Computed values

compound; space group; functional; bulk modulus B [GPa]; experimental value
Cd14AuScZr2Ti14O48; R3; r²SCAN; 163; -
La3Ti20N30; P2/m; r²SCAN; 166; -
CsTi4Ru10Al4As2; I4/mmm; r²SCAN; 98; -
K2Mo3S4; R-3; r²SCAN; 27; -
MgCuGaSn3As6; P-42m; r²SCAN+rVV10; 63; -
L10 FePd; P4/mmm; r²SCAN; 179; -
K2WO(O2)F4; Cmc21; r²SCAN+rVV10; 20; -
BaSrMgMoO6; F-43m; r²SCAN; 139; -
Cu2MoO4; I41/amd; r²SCAN+U; 27; -
Th2O2TeS; P4/nmm; r²SCAN+rVV10; 59; -
Co2Zr9S6; P-62m; r²SCAN; 84; -
ordered In0.5Al0.5I2; P21/m; r²SCAN+rVV10; 11; -
Y3OsC; Cmcm; GGA-PBEsol; 101; -
La2Pt6Si; P-3m1; r²SCAN; 158; -
Li3IrPd4Cd4In4; P-43m; r²SCAN+rVV10; 109; -
Y2SnTe; R-3m; r²SCAN; 56; -
Nb4RuPt3; I4/mmm; r²SCAN; 250; -
YFe2O5; Cmc21; r²SCAN+U; 95; -
CuInSe2; P-4m2; r²SCAN+rVV10; 65; CuInSe2 (chalcopyrite, I-42d): bulk modulus = 48 GPa
Li6Hg3Al4SiS14; P3; r²SCAN; 45; -
Zn2Ni11O13; Immm; r²SCAN+U; 209; -
Gd3Si2O8Br; Ima2; r²SCAN; 105; -
Zn2Ti3O8; P63mc; r²SCAN; 164; -
Mg2ZrV2O6; Pnma; r²SCAN+U; 154; -
La2NiGaO6; C2/m; r²SCAN+U; 166; -
NdRuGeF; P4/nmm; r²SCAN; 111; -
NbRuSb half-Heusler; -; r²SCAN; 182; -
AlSi4C4N; Cmc21; r²SCAN; 224; -
Li2CaTiO4; Pmn21; r²SCAN; 57; -
Sc6Ta3C8Br; P-3m1; r²SCAN; 165; -
Nb4InB6S2; P-6m2; r²SCAN; 133; -
Ba3WO6; P21/c; r²SCAN; 104; -